First-principles data

monoclinic HfO2(001) on amorphous SiO2, Hf atom (bonded to 5 O at 2.02 to 2.44 Å and 1 Hf at 3.73 Å; 2.1 Å from the defect's centre; 1.5 Å into the monoclinic HfO2 from the interface) at an O vacancy (charge -2; 1.8 Å into the monoclinic HfO2 from the interface) in a stack by HSE06 (remark: one small model of the interface) -> ground-state IAO charge of Hf 1.13 e